Crystal, Symmetry, System, Method, Result
Re3Se5S, -, atomically thin sheet, DFT (r2SCAN), density of states within about 0.2 eV of the Fermi level 0.437 states/eV per atom; spin polarisation near the Fermi level 35.04 %; largest spin moment on one atom 0.645 μB
CaTiO2F2, R3m, -, DFT-PBEsol, lattice constant a 3.572 Å; lattice constant c 18.07 Å; density 3.939 g/cm³; mean distance to the nearest neighbour 2.066 Å